DFT results

| Compound | Space group | System | Theory | Film refractive index at 207 nm | Film k at 207 nm |
|---|---|---|---|---|---|
| Hg1 Sn1 Sr1 | P63/mmc | gap: HSE06, wavelength: 207, period: 100, width: 30, height: 150 | r²SCAN+rVV10, with independent particles | 1.22 | 1.92 |